Simulation summary

Crystal, Space group, Case, Method, Remark, Result
R3m-phase InGaZnO4 doped on the Zn site at W/(W + Zn) = 11.1 at.% (1.4×10²¹ W atoms/cm³), -, "Ga/Zn layer-ordered crystal, periodic neutral dopants on C_s sites, pristine r2SCAN cell, no SOC", LAK on r2SCAN geometries, the same calculation in HSE06 missed its lab check, "height of the Fermi level above the valence band top 3.932 eV; increase in the optical gap ΔE_g,opt 1.954 eV; electron Drude effective mass 0.627 m0; unscreened free-carrier plasma energy 2.45 eV"
cubic Y2O3, Ia-3, "Si on Y's site next to a vacancy of O, in its lowest form at each charge", r2SCAN, not checked against measurements, "(3+/2+) charge transition level above the VBM 2.56 eV; ∂(ε(+3/+2) − E_VBM)/∂P -22 meV/GPa; d(E_C − E_T)/dp, +3/+2 level 49 meV/GPa"